Relaxed structures from a DFT study of Co substituting for Mo at the coincidence interface of tetragonal MoSi2(110) with Ti-terminated TiN(111)

They can include metastable forms and reference structures, such as a clean host or a free molecule. Learned potentials proposed many of the starting structures, and made any amorphous part.

A periodic cell (CoMo23N27Si48Ti36), relaxed in r2SCAN with the first 30 atoms held:
135
Lattice="9.0347 0 0 4.4959 7.8367 0 1.122 0.6498 23.1592" pbc="T T T"
N 4.575 0.824 18.735
N 7.619 0.826 18.731
N 10.599 6.022 18.735
N 1.582 0.815 18.808
N 3.077 3.427 18.798
N 6.093 3.426 18.796
N 9.101 3.43 18.808
N 4.576 6.045 18.796
N 7.597 6.046 18.795
Ti 10.593 7.781 19.708
Ti 4.598 2.538 19.904
Ti 7.581 2.529 19.942
Ti 9.111 5.201 19.949
Ti 12.098 5.189 19.904
Ti 7.618 7.779 19.949
Ti 13.574 7.781 19.942
Ti 10.602 2.553 20.034
Ti 6.102 5.18 20.008
Si 3.794 1.314 22.154
Si 8.425 1.292 22.162
Si 6.063 2.586 22.18
Si 10.635 5.101 22.154
Si 12.868 6.437 22.18
Si 8.304 6.455 22.191
Mo 10.596 7.782 22.228
Mo 3.839 3.869 22.322
Mo 8.341 3.868 22.303
Mo 6.079 7.775 22.303
Si 10.629 2.568 22.502
Si 6.068 5.16 22.481
Mo 3.845 1.249 1.345
Mo 10.604 5.178 1.345
Si 8.358 6.486 1.304
Si 10.591 7.779 1.299
Mo 8.344 1.246 1.386
Si 1.605 2.575 1.422
Si 6.102 2.561 1.353
Si 3.813 3.854 1.413
Si 8.348 3.867 1.352
Mo 6.106 5.182 1.382
Si 3.831 6.482 1.353
Si 6.082 7.781 1.352
Si 2.732 0.603 3.627
Si 7.232 0.601 3.637
Si 4.958 1.893 3.625
Si 9.47 1.897 3.642
Mo 2.708 3.214 3.64
Mo 7.225 3.212 3.631
Si 4.981 4.53 3.641
Si 9.49 4.534 3.627
Si 7.213 5.823 3.635
Si 11.716 5.823 3.625
Mo 4.954 7.132 3.632
Mo 9.472 7.131 3.622
Mo 3.841 1.255 5.896
Mo 8.357 1.253 5.888
Si 6.106 2.568 5.906
Si 10.63 2.569 5.906
Si 3.829 3.863 5.894
Si 8.338 3.863 5.904
Mo 6.091 5.173 5.893
Mo 10.607 5.171 5.896
Si 8.356 6.485 5.884
Si 12.874 6.482 5.906
Si 6.073 7.775 5.904
Si 10.579 7.772 5.901
Si 7.253 0.614 8.14
Si 9.457 1.89 8.128
Si 2.718 0.595 8.191
Si 4.968 1.909 8.196
Mo 2.733 3.228 8.163
Mo 7.225 3.21 8.156
Si 4.974 4.526 8.165
Si 9.476 4.526 8.191
Si 7.204 5.818 8.163
Si 11.736 5.824 8.196
Mo 4.952 7.134 8.156
Mo 9.445 7.116 8.165
Co 6.091 5.175 10.027
Si 10.589 2.545 10.21
Si 10.616 7.794 10.23
Mo 3.846 1.248 10.401
Mo 8.351 1.25 10.393
Mo 10.604 5.179 10.401
Si 8.251 6.425 10.543
Si 6.113 2.722 10.553
Si 3.827 3.862 10.556
Si 8.323 3.862 10.56
Si 13.011 6.413 10.553
Si 6.064 7.761 10.56
Ti 6.089 5.174 12.608
Ti 10.619 2.563 12.68
Ti 10.586 7.777 12.699
Ti 4.579 2.565 12.766
Ti 7.609 2.568 12.784
Ti 9.095 5.17 12.764
Ti 12.11 5.16 12.766
Ti 7.582 7.781 12.764
Ti 13.621 7.787 12.783
N 3.082 1.687 13.903
N 6.096 1.7 13.878
N 9.115 1.692 13.908
N 4.604 4.312 13.893
N 7.577 4.314 13.896
N 10.604 4.298 13.904
N 6.085 6.891 13.896
N 9.085 6.907 13.886
N 12.115 6.907 13.878
Ti 1.581 0.829 15.096
Ti 4.601 0.814 15.067
Ti 7.599 0.814 15.073
Ti 3.073 3.426 15.089
Ti 6.088 3.441 15.092
Ti 9.113 3.425 15.096
Ti 4.586 6.033 15.092
Ti 7.581 6.036 15.092
Ti 10.603 6.05 15.067
N 4.58 2.568 16.334
N 7.608 2.569 16.336
N 10.611 2.558 16.342
N 9.094 5.16 16.336
N 12.114 5.159 16.334
N 7.574 7.785 16.336
N 10.596 7.783 16.305
N 13.622 7.786 16.336
N 6.09 5.173 16.352
Ti 6.1 1.705 17.541
Ti 9.075 6.902 17.542
Ti 12.121 6.908 17.541
Ti 3.087 1.689 17.579
Ti 9.104 1.685 17.588
Ti 4.596 4.307 17.608
Ti 7.588 4.301 17.625
Ti 10.609 4.302 17.579
Ti 6.079 6.905 17.624

A periodic cell (CoMo23N27Si48Ti36, net moment 1.1 μB), relaxed in r2SCAN with the first 30 atoms held:
135
Lattice="9.0347 0 0 4.4959 7.8367 0 1.122 0.6498 23.1592" pbc="T T T"
N 4.575 0.824 18.735
N 7.619 0.826 18.731
N 10.599 6.022 18.735
N 1.582 0.815 18.808
N 3.077 3.427 18.798
N 6.093 3.426 18.796
N 9.101 3.43 18.808
N 4.576 6.045 18.796
N 7.597 6.046 18.795
Ti 10.593 7.781 19.708
Ti 4.598 2.538 19.904
Ti 7.581 2.529 19.942
Ti 9.111 5.201 19.949
Ti 12.098 5.189 19.904
Ti 7.618 7.779 19.949
Ti 13.574 7.781 19.942
Ti 10.602 2.553 20.034
Ti 6.102 5.18 20.008
Si 3.794 1.314 22.154
Si 8.425 1.292 22.162
Si 6.063 2.586 22.18
Si 10.635 5.101 22.154
Si 12.868 6.437 22.18
Si 8.304 6.455 22.191
Mo 10.596 7.782 22.228
Mo 3.839 3.869 22.322
Mo 8.341 3.868 22.303
Mo 6.079 7.775 22.303
Si 10.629 2.568 22.502
Si 6.068 5.16 22.481
Mo 3.846 1.245 1.348
Si 8.348 3.863 1.349
Mo 10.605 5.174 1.348
Si 3.833 6.479 1.349
Si 8.359 6.482 1.3
Si 6.082 7.776 1.349
Si 10.59 7.775 1.294
Mo 8.346 1.242 1.388
Si 1.608 2.572 1.418
Si 6.103 2.558 1.35
Si 3.815 3.85 1.411
Mo 6.106 5.177 1.386
Si 2.734 0.595 3.623
Si 7.235 0.594 3.628
Si 4.96 1.885 3.621
Si 9.471 1.889 3.634
Mo 2.711 3.206 3.641
Mo 7.227 3.204 3.639
Si 4.986 4.524 3.645
Si 9.493 4.526 3.62
Si 7.211 5.813 3.639
Si 11.718 5.815 3.618
Mo 4.955 7.124 3.639
Mo 9.472 7.123 3.623
Mo 3.844 1.244 5.903
Mo 8.358 1.241 5.893
Si 6.114 2.565 5.905
Si 10.631 2.556 5.884
Si 3.837 3.854 5.892
Si 8.336 3.853 5.905
Mo 6.094 5.161 5.913
Mo 10.61 5.159 5.899
Si 8.353 6.47 5.882
Si 12.881 6.468 5.905
Si 6.07 7.756 5.901
Si 10.582 7.763 5.876
Si 7.248 0.601 8.117
Si 9.466 1.871 8.103
Mo 2.722 3.205 8.137
Mo 9.462 7.108 8.138
Si 2.719 0.582 8.174
Si 4.971 1.893 8.178
Mo 7.247 3.218 8.209
Si 4.97 4.503 8.232
Si 9.502 4.514 8.171
Si 7.213 5.808 8.223
Si 11.717 5.8 8.168
Mo 4.94 7.094 8.205
Si 10.602 2.517 10.171
Co 10.61 5.156 10.205
Si 10.619 7.749 10.205
Mo 3.849 1.232 10.369
Mo 8.353 1.228 10.35
Mo 6.096 5.155 10.443
Si 6.125 2.515 10.517
Si 3.697 3.825 10.514
Si 8.431 3.796 10.536
Si 8.432 6.463 10.479
Si 12.838 6.489 10.507
Si 6.056 7.822 10.534
Ti 10.622 2.539 12.641
Ti 4.596 2.593 12.725
Ti 9.059 5.182 12.707
Ti 12.153 5.181 12.709
Ti 7.583 7.74 12.717
Ti 10.58 7.825 12.68
Ti 7.59 2.582 12.774
Ti 13.618 7.757 12.769
Ti 6.089 5.178 12.967
N 10.607 4.296 13.818
N 3.086 1.686 13.865
N 6.091 1.699 13.891
N 9.111 1.69 13.876
N 4.557 4.302 13.926
N 7.62 4.301 13.927
N 6.086 6.936 13.939
N 9.093 6.915 13.876
N 12.099 6.918 13.875
Ti 4.593 0.819 15.045
Ti 10.604 6.045 15.029
Ti 1.579 0.822 15.093
Ti 7.602 0.814 15.061
Ti 6.086 3.42 15.13
Ti 9.106 3.445 15.087
Ti 3.074 3.45 15.076
Ti 4.559 6.049 15.13
Ti 7.607 6.053 15.129
N 4.568 2.563 16.33
N 7.617 2.564 16.334
N 10.611 2.562 16.334
N 9.109 5.16 16.33
N 12.097 5.158 16.33
N 7.576 7.8 16.336
N 10.593 7.784 16.296
N 13.619 7.801 16.339
N 6.09 5.175 16.378
Ti 6.1 1.705 17.543
Ti 9.077 6.901 17.539
Ti 12.118 6.908 17.536
Ti 3.087 1.69 17.576
Ti 9.104 1.688 17.587
Ti 4.592 4.306 17.615
Ti 7.589 4.3 17.63
Ti 10.608 4.301 17.576
Ti 6.079 6.909 17.631

A periodic cell (CoMo23N27Si48Ti36, net moment 0.4 μB), relaxed in r2SCAN with the first 30 atoms held:
135
Lattice="9.0347 0 0 4.4959 7.8367 0 1.122 0.6498 23.1592" pbc="T T T"
N 4.575 0.824 18.735
N 7.619 0.826 18.731
N 10.599 6.022 18.735
N 1.582 0.815 18.808
N 3.077 3.427 18.798
N 6.093 3.426 18.796
N 9.101 3.43 18.808
N 4.576 6.045 18.796
N 7.597 6.046 18.795
Ti 10.593 7.781 19.708
Ti 4.598 2.538 19.904
Ti 7.581 2.529 19.942
Ti 9.111 5.201 19.949
Ti 12.098 5.189 19.904
Ti 7.618 7.779 19.949
Ti 13.574 7.781 19.942
Ti 10.602 2.553 20.034
Ti 6.102 5.18 20.008
Si 3.794 1.314 22.154
Si 8.425 1.292 22.162
Si 6.063 2.586 22.18
Si 10.635 5.101 22.154
Si 12.868 6.437 22.18
Si 8.304 6.455 22.191
Mo 10.596 7.782 22.228
Mo 3.839 3.869 22.322
Mo 8.341 3.868 22.303
Mo 6.079 7.775 22.303
Si 10.629 2.568 22.502
Si 6.068 5.16 22.481
Mo 3.848 1.25 1.348
Si 8.35 3.869 1.348
Mo 10.607 5.18 1.347
Si 8.361 6.488 1.301
Si 6.084 7.782 1.348
Si 10.592 7.78 1.294
Mo 8.348 1.248 1.388
Si 1.61 2.578 1.418
Si 6.105 2.563 1.35
Si 3.817 3.856 1.411
Mo 6.108 5.183 1.385
Si 3.834 6.484 1.35
Si 2.738 0.606 3.621
Si 7.238 0.605 3.628
Si 4.963 1.896 3.618
Si 9.475 1.901 3.632
Mo 2.714 3.218 3.64
Mo 7.23 3.216 3.636
Si 4.989 4.535 3.645
Si 9.496 4.538 3.62
Si 7.216 5.825 3.639
Si 11.722 5.826 3.618
Mo 4.96 7.135 3.636
Mo 9.476 7.134 3.623
Mo 3.849 1.26 5.894
Mo 8.365 1.258 5.891
Si 6.115 2.578 5.9
Si 10.64 2.575 5.885
Si 3.84 3.87 5.895
Si 8.343 3.871 5.898
Mo 6.1 5.179 5.914
Mo 10.615 5.176 5.894
Si 8.362 6.488 5.891
Si 12.887 6.485 5.9
Si 6.081 7.775 5.898
Si 10.585 7.776 5.878
Si 7.263 0.619 8.104
Si 9.47 1.898 8.094
Mo 2.722 3.223 8.145
Si 2.728 0.605 8.172
Si 4.976 1.912 8.171
Mo 7.239 3.213 8.188
Si 4.982 4.531 8.229
Si 9.49 4.53 8.172
Si 7.215 5.825 8.23
Si 11.741 5.83 8.171
Mo 4.962 7.145 8.188
Mo 9.479 7.136 8.155
Co 8.37 1.261 10.112
Si 10.598 2.552 10.181
Si 10.654 7.817 10.217
Mo 3.856 1.255 10.363
Mo 10.614 5.185 10.364
Si 6.175 2.506 10.493
Si 8.412 3.746 10.521
Si 3.782 3.837 10.517
Mo 6.093 5.175 10.45
Si 8.388 6.504 10.501
Si 12.853 6.574 10.494
Si 6.007 7.898 10.521
Ti 4.624 2.588 12.717
Ti 10.651 2.583 12.652
Ti 9.06 5.163 12.717
Ti 12.153 5.188 12.717
Ti 10.533 7.745 12.694
Ti 7.559 7.755 12.717
Ti 7.568 2.589 12.757
Ti 13.619 7.742 12.757
Ti 6.083 5.17 12.973
N 9.121 1.696 13.823
N 3.087 1.689 13.865
N 6.085 1.677 13.877
N 4.561 4.287 13.943
N 7.608 4.282 13.927
N 10.608 4.302 13.865
N 6.072 6.934 13.927
N 9.078 6.904 13.892
N 12.089 6.908 13.878
Ti 4.591 0.825 15.048
Ti 7.598 0.814 15.041
Ti 10.607 6.036 15.048
Ti 1.558 0.809 15.089
Ti 3.077 3.428 15.085
Ti 6.088 3.408 15.129
Ti 9.085 3.414 15.088
Ti 4.558 6.049 15.13
Ti 7.601 6.048 15.131
N 4.567 2.557 16.336
N 7.615 2.555 16.335
N 10.608 2.557 16.333
N 9.102 5.153 16.333
N 12.097 5.154 16.336
N 7.571 7.796 16.333
N 10.589 7.779 16.296
N 13.614 7.799 16.335
N 6.088 5.172 16.378
Ti 6.102 1.703 17.536
Ti 9.075 6.901 17.543
Ti 12.12 6.91 17.536
Ti 3.083 1.686 17.577
Ti 9.105 1.686 17.586
Ti 4.591 4.304 17.615
Ti 7.589 4.3 17.63
Ti 10.604 4.3 17.577
Ti 6.079 6.907 17.63

A periodic cell (CoMo23N27Si48Ti36, net moment 1.7 μB), relaxed in r2SCAN with the first 30 atoms held:
135
Lattice="9.0347 0 0 4.4959 7.8367 0 1.122 0.6498 23.1592" pbc="T T T"
N 4.575 0.824 18.735
N 7.619 0.826 18.731
N 10.599 6.022 18.735
N 1.582 0.815 18.808
N 3.077 3.427 18.798
N 6.093 3.426 18.796
N 9.101 3.43 18.808
N 4.576 6.045 18.796
N 7.597 6.046 18.795
Ti 10.593 7.781 19.708
Ti 4.598 2.538 19.904
Ti 7.581 2.529 19.942
Ti 9.111 5.201 19.949
Ti 12.098 5.189 19.904
Ti 7.618 7.779 19.949
Ti 13.574 7.781 19.942
Ti 10.602 2.553 20.034
Ti 6.102 5.18 20.008
Si 3.794 1.314 22.154
Si 8.425 1.292 22.162
Si 6.063 2.586 22.18
Si 10.635 5.101 22.154
Si 12.868 6.437 22.18
Si 8.304 6.455 22.191
Mo 10.596 7.782 22.228
Mo 3.839 3.869 22.322
Mo 8.341 3.868 22.303
Mo 6.079 7.775 22.303
Si 10.629 2.568 22.502
Si 6.068 5.16 22.481
Mo 3.841 1.253 1.347
Si 6.099 2.567 1.348
Si 8.344 3.873 1.346
Mo 10.601 5.184 1.347
Si 3.829 6.489 1.346
Si 8.354 6.491 1.297
Si 6.076 7.785 1.345
Si 10.586 7.784 1.29
Mo 8.341 1.253 1.385
Si 1.604 2.582 1.415
Si 3.811 3.86 1.407
Mo 6.103 5.185 1.383
Si 2.725 0.614 3.616
Si 7.223 0.611 3.617
Si 4.949 1.902 3.616
Si 9.465 1.91 3.623
Mo 2.704 3.225 3.635
Mo 7.217 3.225 3.64
Si 4.976 4.543 3.635
Si 9.486 4.545 3.618
Si 7.205 5.834 3.629
Si 11.71 5.834 3.614
Mo 4.948 7.143 3.63
Mo 9.463 7.141 3.617
Mo 3.823 1.265 5.891
Mo 8.346 1.27 5.872
Si 6.094 2.589 5.9
Si 10.617 2.582 5.877
Si 3.829 3.885 5.881
Si 8.327 3.883 5.898
Mo 6.079 5.194 5.904
Mo 10.607 5.191 5.891
Si 8.337 6.495 5.872
Si 12.878 6.507 5.899
Si 6.049 7.784 5.898
Si 10.573 7.79 5.866
Si 7.267 0.616 8.093
Si 9.449 1.873 8.086
Mo 2.714 3.237 8.125
Co 4.944 7.139 8.073
Mo 9.448 7.137 8.127
Si 2.712 0.612 8.155
Si 4.958 1.923 8.164
Mo 7.209 3.24 8.174
Si 9.469 4.536 8.165
Si 4.96 4.569 8.216
Si 11.72 5.832 8.155
Si 7.171 5.851 8.209
Si 10.58 2.546 10.16
Si 10.624 7.805 10.186
Mo 8.351 1.249 10.323
Mo 3.826 1.254 10.352
Mo 6.056 5.23 10.426
Mo 10.61 5.2 10.352
Si 6.118 2.547 10.494
Si 3.749 3.834 10.523
Si 8.391 3.817 10.517
Si 8.371 6.512 10.491
Si 12.847 6.53 10.516
Si 6.05 7.871 10.569
Ti 10.629 2.552 12.63
Ti 4.607 2.581 12.732
Ti 9.074 5.171 12.731
Ti 12.148 5.169 12.745
Ti 7.578 7.75 12.747
Ti 10.592 7.76 12.662
Ti 7.592 2.573 12.766
Ti 13.629 7.747 12.778
Ti 6.096 5.159 12.952
N 3.092 1.68 13.868
N 6.098 1.682 13.878
N 9.115 1.682 13.871
N 4.575 4.284 13.941
N 7.619 4.284 13.935
N 10.61 4.296 13.865
N 6.09 6.919 13.943
N 9.094 6.903 13.887
N 12.109 6.904 13.893
Ti 4.603 0.811 15.046
Ti 10.607 6.041 15.047
Ti 1.582 0.811 15.1
Ti 7.601 0.806 15.059
Ti 3.086 3.423 15.089
Ti 6.093 3.411 15.131
Ti 9.105 3.422 15.094
Ti 4.569 6.038 15.134
Ti 7.608 6.04 15.132
N 4.573 2.555 16.335
N 7.621 2.555 16.338
N 10.613 2.554 16.338
N 9.109 5.152 16.338
N 12.103 5.151 16.338
N 7.579 7.793 16.337
N 10.596 7.778 16.297
N 13.62 7.794 16.34
N 6.094 5.168 16.378
Ti 6.101 1.703 17.54
Ti 9.078 6.901 17.543
Ti 12.121 6.907 17.543
Ti 3.087 1.687 17.579
Ti 9.107 1.685 17.588
Ti 4.594 4.304 17.618
Ti 7.591 4.298 17.633
Ti 10.609 4.298 17.579
Ti 6.081 6.906 17.634

A periodic cell (CoMo23N27Si48Ti36, net moment 1.8 μB), relaxed in r2SCAN with the first 30 atoms held:
135
Lattice="9.0347 0 0 4.4959 7.8367 0 1.122 0.6498 23.1592" pbc="T T T"
N 4.575 0.824 18.735
N 7.619 0.826 18.731
N 10.599 6.022 18.735
N 1.582 0.815 18.808
N 3.077 3.427 18.798
N 6.093 3.426 18.796
N 9.101 3.43 18.808
N 4.576 6.045 18.796
N 7.597 6.046 18.795
Ti 10.593 7.781 19.708
Ti 4.598 2.538 19.904
Ti 7.581 2.529 19.942
Ti 9.111 5.201 19.949
Ti 12.098 5.189 19.904
Ti 7.618 7.779 19.949
Ti 13.574 7.781 19.942
Ti 10.602 2.553 20.034
Ti 6.102 5.18 20.008
Si 3.794 1.314 22.154
Si 8.425 1.292 22.162
Si 6.063 2.586 22.18
Si 10.635 5.101 22.154
Si 12.868 6.437 22.18
Si 8.304 6.455 22.191
Mo 10.596 7.782 22.228
Mo 3.839 3.869 22.322
Mo 8.341 3.868 22.303
Mo 6.079 7.775 22.303
Si 10.629 2.568 22.502
Si 6.068 5.16 22.481
Mo 3.843 1.245 1.346
Si 6.099 2.56 1.347
Si 8.344 3.866 1.346
Mo 10.6 5.178 1.346
Si 3.828 6.481 1.347
Si 8.355 6.485 1.299
Si 6.078 7.778 1.346
Si 10.586 7.777 1.293
Mo 8.343 1.245 1.388
Si 1.606 2.576 1.417
Si 3.809 3.852 1.41
Mo 6.101 5.179 1.387
Si 2.725 0.6 3.614
Si 7.228 0.6 3.624
Si 4.953 1.892 3.613
Si 9.466 1.896 3.632
Mo 2.704 3.212 3.641
Mo 7.218 3.209 3.632
Si 4.976 4.528 3.646
Si 9.484 4.53 3.614
Si 7.201 5.817 3.638
Si 11.713 5.82 3.613
Mo 4.948 7.129 3.632
Mo 9.464 7.127 3.63
Mo 3.83 1.253 5.891
Mo 8.359 1.254 5.884
Si 6.093 2.57 5.892
Si 10.637 2.574 5.895
Si 3.812 3.854 5.918
Si 8.33 3.862 5.89
Mo 6.073 5.164 5.91
Mo 10.6 5.163 5.891
Si 8.34 6.476 5.884
Si 12.869 6.471 5.893
Si 6.068 7.769 5.89
Si 10.575 7.771 5.875
Si 7.24 0.606 8.104
Si 9.425 1.872 8.087
Co 2.709 3.215 8.058
Mo 9.452 7.12 8.132
Si 2.719 0.607 8.155
Si 4.936 1.914 8.157
Mo 7.216 3.219 8.165
Si 4.961 4.52 8.222
Si 9.487 4.521 8.155
Si 7.199 5.816 8.219
Si 11.723 5.794 8.157
Mo 4.956 7.123 8.166
Si 10.653 2.583 10.057
Si 10.619 7.797 10.191
Mo 3.844 1.268 10.346
Mo 8.362 1.256 10.329
Mo 10.619 5.168 10.346
Mo 6.063 5.157 10.432
Si 6.118 2.528 10.505
Si 8.415 3.793 10.534
Si 8.374 6.496 10.481
Si 12.844 6.515 10.505
Si 6.05 7.877 10.534
Si 3.749 3.817 10.577
Ti 10.632 2.571 12.592
Ti 9.072 5.175 12.725
Ti 7.575 7.759 12.725
Ti 10.588 7.778 12.659
Ti 4.615 2.593 12.751
Ti 7.597 2.581 12.77
Ti 12.153 5.177 12.751
Ti 13.627 7.77 12.77
Ti 6.097 5.177 12.96
N 3.089 1.69 13.859
N 6.104 1.691 13.884
N 9.122 1.696 13.865
N 4.576 4.295 13.945
N 7.619 4.296 13.935
N 10.611 4.303 13.858
N 6.091 6.936 13.935
N 9.093 6.912 13.881
N 12.111 6.917 13.884
Ti 4.604 0.82 15.043
Ti 10.609 6.05 15.043
Ti 1.586 0.822 15.091
Ti 7.601 0.816 15.055
Ti 3.082 3.431 15.086
Ti 6.095 3.419 15.135
Ti 9.11 3.431 15.09
Ti 4.571 6.049 15.135
Ti 7.609 6.053 15.13
N 4.573 2.56 16.335
N 7.623 2.561 16.337
N 10.614 2.56 16.336
N 9.11 5.157 16.334
N 12.103 5.157 16.335
N 7.579 7.8 16.334
N 10.596 7.783 16.295
N 13.622 7.802 16.338
N 6.095 5.176 16.379
Ti 6.102 1.705 17.541
Ti 9.077 6.902 17.541
Ti 12.122 6.91 17.541
Ti 3.087 1.689 17.577
Ti 9.107 1.687 17.586
Ti 4.593 4.306 17.618
Ti 7.591 4.3 17.632
Ti 10.61 4.301 17.577
Ti 6.08 6.909 17.632

A periodic cell (CoMo23N27Si48Ti36, net moment 1.8 μB), relaxed in r2SCAN with the first 30 atoms held:
135
Lattice="9.0347 0 0 4.4959 7.8367 0 1.122 0.6498 23.1592" pbc="T T T"
N 4.575 0.824 18.735
N 7.619 0.826 18.731
N 10.599 6.022 18.735
N 1.582 0.815 18.808
N 3.077 3.427 18.798
N 6.093 3.426 18.796
N 9.101 3.43 18.808
N 4.576 6.045 18.796
N 7.597 6.046 18.795
Ti 10.593 7.781 19.708
Ti 4.598 2.538 19.904
Ti 7.581 2.529 19.942
Ti 9.111 5.201 19.949
Ti 12.098 5.189 19.904
Ti 7.618 7.779 19.949
Ti 13.574 7.781 19.942
Ti 10.602 2.553 20.034
Ti 6.102 5.18 20.008
Si 3.794 1.314 22.154
Si 8.425 1.292 22.162
Si 6.063 2.586 22.18
Si 10.635 5.101 22.154
Si 12.868 6.437 22.18
Si 8.304 6.455 22.191
Mo 10.596 7.782 22.228
Mo 3.839 3.869 22.322
Mo 8.341 3.868 22.303
Mo 6.079 7.775 22.303
Si 10.629 2.568 22.502
Si 6.068 5.16 22.481
Mo 3.848 1.252 1.346
Si 6.105 2.563 1.348
Si 8.351 3.869 1.345
Mo 10.608 5.178 1.346
Si 3.835 6.484 1.347
Si 8.363 6.488 1.299
Si 6.085 7.782 1.345
Si 10.591 7.779 1.293
Mo 8.347 1.247 1.388
Si 1.611 2.578 1.417
Si 3.817 3.856 1.411
Mo 6.11 5.184 1.386
Si 2.738 0.603 3.615
Si 7.238 0.604 3.627
Si 4.966 1.896 3.612
Si 9.474 1.899 3.63
Mo 2.716 3.217 3.646
Mo 7.231 3.216 3.632
Si 4.993 4.536 3.643
Si 9.494 4.537 3.615
Si 7.218 5.825 3.639
Si 11.724 5.827 3.612
Mo 4.961 7.135 3.632
Mo 9.476 7.133 3.623
Mo 3.853 1.256 5.891
Mo 8.356 1.251 5.884
Si 6.112 2.575 5.892
Si 10.634 2.57 5.885
Si 3.846 3.871 5.892
Si 8.346 3.873 5.891
Mo 6.11 5.183 5.911
Mo 10.616 5.178 5.891
Si 8.374 6.494 5.906
Si 12.884 6.482 5.892
Si 6.087 7.774 5.891
Si 10.574 7.768 5.885
Si 7.284 0.629 8.094
Si 9.471 1.897 8.095
Mo 2.727 3.223 8.129
Co 9.47 7.129 8.065
Si 2.749 0.59 8.158
Si 4.965 1.895 8.155
Mo 7.224 3.221 8.165
Si 4.978 4.526 8.223
Si 9.49 4.552 8.158
Si 7.216 5.822 8.218
Si 11.724 5.825 8.155
Mo 4.964 7.125 8.165
Si 10.562 7.76 10.087
Si 10.591 2.544 10.167
Mo 3.852 1.231 10.345
Mo 8.336 1.239 10.329
Mo 10.594 5.189 10.345
Mo 6.114 5.184 10.43
Si 6.124 2.514 10.505
Si 3.765 3.824 10.507
Si 8.404 3.803 10.533
Si 8.392 6.504 10.542
Si 12.838 6.522 10.506
Si 6.055 7.857 10.533
Ti 10.613 2.56 12.629
Ti 10.572 7.769 12.621
Ti 4.6 2.582 12.727
Ti 9.055 5.172 12.749
Ti 12.136 5.169 12.728
Ti 7.565 7.746 12.748
Ti 7.58 2.571 12.77
Ti 13.61 7.761 12.77
Ti 6.084 5.171 12.959
N 3.082 1.686 13.86
N 6.088 1.683 13.875
N 9.105 1.687 13.871
N 4.563 4.288 13.936
N 7.603 4.287 13.94
N 10.604 4.299 13.86
N 6.075 6.927 13.94
N 9.086 6.908 13.886
N 12.097 6.908 13.876
Ti 4.599 0.814 15.042
Ti 10.602 6.048 15.041
Ti 1.574 0.814 15.097
Ti 7.589 0.809 15.051
Ti 3.076 3.427 15.082
Ti 6.083 3.414 15.131
Ti 9.097 3.425 15.096
Ti 4.561 6.043 15.131
Ti 7.599 6.047 15.135
N 4.567 2.556 16.334
N 7.614 2.556 16.336
N 10.608 2.557 16.337
N 9.105 5.154 16.336
N 12.097 5.154 16.334
N 7.574 7.797 16.336
N 10.59 7.779 16.294
N 13.614 7.797 16.336
N 6.086 5.171 16.378
Ti 6.099 1.703 17.539
Ti 9.074 6.901 17.542
Ti 12.119 6.908 17.539
Ti 3.085 1.688 17.578
Ti 9.104 1.685 17.587
Ti 4.59 4.304 17.617
Ti 7.588 4.299 17.633
Ti 10.607 4.3 17.578
Ti 6.078 6.907 17.633
